{"formula": "ordered Hf0.5Zr0.5O2", "sg": "Pc", "case": "Al(Hf)–V(O) pair, polar orthorhombic phase, Hf and Zr in alternate (001) planes, charge +2, spin 1/2, on the O site with 2 Hf and 2 Zr at a mean 2.19 Å, about C1 symmetry, nucleus: O with 2 Hf at 2.05 to 2.25 Å and 1 Zr at 2.10 Å, 2.62 Å from the atom with the most spin", "xc": "HSE06", "principal ¹⁷O hyperfine value (smallest in size) [MHz]": -4.39, "principal ¹⁷O hyperfine value (middle in size) [MHz]": -4.68, "principal ¹⁷O hyperfine value (largest in size) [MHz]": -38.5, "core-polarization part of the isotropic ¹⁷O hyperfine coupling [MHz]": 9.50}
{"formula": "monoclinic HfO2", "case": "Al(Hf)–N(O) pair, charge -1, spin 1/2, on the O site with 3 Hf at a mean 2.08 Å, about C1 symmetry, nucleus: O with 3 Hf at 2.03 to 2.14 Å, 2.95 Å from the atom with the most spin", "xc": "HSE06", "remark": "this charge is never the stable one", "principal ¹⁷O hyperfine value (smallest in size) [MHz]": -1.54, "principal ¹⁷O hyperfine value (middle in size) [MHz]": -1.79, "principal ¹⁷O hyperfine value (largest in size) [MHz]": -12.3, "core-polarization part of the isotropic ¹⁷O hyperfine coupling [MHz]": 2.80}
{"formula": "alpha-quartz SiO2", "sg": "P3_221", "case": "Cu(Si) defect, charge -1, spin 1, about C2 symmetry, nucleus: O with 1 Si at 1.58 Å and 1 Cu at 1.81 Å, 1.81 Å from the atom with the most spin, mean of 2 alike", "xc": "HSE06", "principal ¹⁷O hyperfine value (smallest in size) [MHz]": -3.47, "principal ¹⁷O hyperfine value (middle in size) [MHz]": -9.51, "principal ¹⁷O hyperfine value (largest in size) [MHz]": -36.9, "core-polarization part of the isotropic ¹⁷O hyperfine coupling [MHz]": 10.9}
{"formula": "cubic In2O3", "case": "Cu(In) defect, charge +1, spin 3/2, on the In site with 6 O at a mean 2.18 Å, about C1 symmetry, nucleus: O with 1 Cu at 2.01 Å and 3 In at 2.17 to 2.23 Å, 2.01 Å from the atom with the most spin, mean of 2 alike", "xc": "HSE06", "remark": "the ground state is unsure", "principal ¹⁷O hyperfine value (smallest in size) [MHz]": -6.52, "principal ¹⁷O hyperfine value (middle in size) [MHz]": -7.19, "principal ¹⁷O hyperfine value (largest in size) [MHz]": -37.4, "core-polarization part of the isotropic ¹⁷O hyperfine coupling [MHz]": 8.61}
{"formula": "wurtzite ZnO", "sg": "P63mc", "case": "vacancy of O next to a vacancy of Zn, charge +1, spin 1/2, about C1 symmetry, nucleus: O with 3 Zn at 1.88 to 1.90 Å, 3.48 Å from the atom with the most spin", "xc": "HSE06", "principal ¹⁷O hyperfine value (smallest in size) [MHz]": 0.12, "principal ¹⁷O hyperfine value (middle in size) [MHz]": 0.14, "principal ¹⁷O hyperfine value (largest in size) [MHz]": -9.70, "core-polarization part of the isotropic ¹⁷O hyperfine coupling [MHz]": 2.70}
{"formula": "theta-Al2O3", "case": "V(Al)–V(O) pair, charge +1, spin 1, on the Al site with 4 O at a mean 1.77 Å and the O site with 3 Al at a mean 1.83 Å, about C1 symmetry, nucleus: O with 3 Al at 1.79 to 1.94 Å, 4.8 Å from the atom with the most spin", "xc": "HSE06", "principal ¹⁷O hyperfine value (smallest in size) [MHz]": 14.1, "principal ¹⁷O hyperfine value (middle in size) [MHz]": 14.2, "principal ¹⁷O hyperfine value (largest in size) [MHz]": -103, "core-polarization part of the isotropic ¹⁷O hyperfine coupling [MHz]": 33.0}
{"formula": "quartz-type GeO2", "case": "V(O)–V(O) pair, charge +1, spin 1/2, about C1 symmetry, nucleus: O with 2 Ge at 1.73 to 1.76 Å, 3.47 Å from the atom with the most spin", "xc": "HSE06", "remark": "this charge is never the stable one", "principal ¹⁷O hyperfine value (smallest in size) [MHz]": -19.2, "principal ¹⁷O hyperfine value (middle in size) [MHz]": -19.4, "principal ¹⁷O hyperfine value (largest in size) [MHz]": -42.2, "core-polarization part of the isotropic ¹⁷O hyperfine coupling [MHz]": 5.83}
{"formula": "rutile (TiO2)", "case": "V(Ti) defect, charge -1, spin 1/2, about C1 symmetry, nucleus: O with 1 O at 1.30 Å and 1 Ti at 2.24 Å, part of the defect and with the most spin", "xc": "HSE06", "remark": "this charge is never the stable one; the state is in doubt", "principal ¹⁷O hyperfine value (smallest in size) [MHz]": 42.9, "principal ¹⁷O hyperfine value (middle in size) [MHz]": 48.1, "principal ¹⁷O hyperfine value (largest in size) [MHz]": -243, "core-polarization part of the isotropic ¹⁷O hyperfine coupling [MHz]": 80.4}
{"formula": "monoclinic ZrO2", "case": "Fe(Zr) defect, charge 0, spin 2, about C1 symmetry, nucleus: O with 1 Fe at 1.88 Å and 2 Zr at 2.10 Å, 1.88 Å from the atom with the most spin", "xc": "HSE06", "remark": "the ground state is unsure", "principal ¹⁷O hyperfine value (smallest in size) [MHz]": 4.27, "principal ¹⁷O hyperfine value (middle in size) [MHz]": -6.46, "principal ¹⁷O hyperfine value (largest in size) [MHz]": -10.9, "core-polarization part of the isotropic ¹⁷O hyperfine coupling [MHz]": -1.65}
{"formula": "β-Ga2O3", "case": "As(O) defect, charge 0, spin 1/2, on the O site with 3 Ga at a mean 1.91 Å, about Cs symmetry, nucleus: O with 4 Ga at 1.84 to 2.19 Å, 2.94 Å from the atom with the most spin", "xc": "HSE06", "remark": "this charge is never the stable one", "principal ¹⁷O hyperfine value (smallest in size) [MHz]": -16.6, "principal ¹⁷O hyperfine value (middle in size) [MHz]": -17.1, "principal ¹⁷O hyperfine value (largest in size) [MHz]": -30.3, "core-polarization part of the isotropic ¹⁷O hyperfine coupling [MHz]": 3.25}
{"formula": "indium gallium zinc oxide (InGaZnO4)", "sg": "P2/m", "case": "Os(Ga) defect, Ga and Zn ordered in rows, charge +2, spin 1/2, about Cs symmetry, nucleus: O with 1 Os at 1.98 Å and 3 In at 2.25 to 2.28 Å, 1.98 Å from the atom with the most spin", "xc": "HSE06", "principal ¹⁷O hyperfine value (smallest in size) [MHz]": 5.54, "principal ¹⁷O hyperfine value (middle in size) [MHz]": 7.63, "principal ¹⁷O hyperfine value (largest in size) [MHz]": -22.5, "core-polarization part of the isotropic ¹⁷O hyperfine coupling [MHz]": 6.72}
{"formula": "cubic Y2O3", "sg": "Ia-3", "case": "vacancy of Y, charge +2, spin 3/2, on the Y site with 6 O at a mean 2.28 Å, about C2 symmetry, nucleus: O with 4 Y at 2.28 to 2.31 Å, 6.05 Å from the atom with the most spin, mean of 2 alike", "xc": "HSE06", "remark": "the state is in doubt; the ground state is unsure", "principal ¹⁷O hyperfine value (smallest in size) [MHz]": 0.01, "principal ¹⁷O hyperfine value (middle in size) [MHz]": 0.02, "principal ¹⁷O hyperfine value (largest in size) [MHz]": -3.04, "core-polarization part of the isotropic ¹⁷O hyperfine coupling [MHz]": 0.79}
{"formula": "sinoite (Si2N2O)", "case": "C(N)–C(N) pair, charge +1, spin 1/2, about C1 symmetry, nucleus: O with 2 Si at 1.59 to 1.63 Å, 2.77 Å from the atom with the most spin", "xc": "HSE06", "remark": "this charge is never the stable one", "principal ¹⁷O hyperfine value (smallest in size) [MHz]": -22.1, "principal ¹⁷O hyperfine value (middle in size) [MHz]": -22.8, "principal ¹⁷O hyperfine value (largest in size) [MHz]": -34.0, "core-polarization part of the isotropic ¹⁷O hyperfine coupling [MHz]": 2.63}
{"formula": "tetragonal SrTiO3", "sg": "I4/mcm", "case": "Al on Ti's site, charge 0, spin 1/2, about C1 symmetry, nucleus: O with 1 Al at 1.90 Å, 1 Ti at 1.96 Å and 4 Sr at 2.75 to 2.78 Å, 2.61 Å from the atom with the most spin", "xc": "HSE06", "remark": "this charge is never the stable one; some of the distortion may be the host's own", "principal ¹⁷O hyperfine value (smallest in size) [MHz]": 2.26, "principal ¹⁷O hyperfine value (middle in size) [MHz]": 2.59, "principal ¹⁷O hyperfine value (largest in size) [MHz]": -46.7, "core-polarization part of the isotropic ¹⁷O hyperfine coupling [MHz]": 14.1}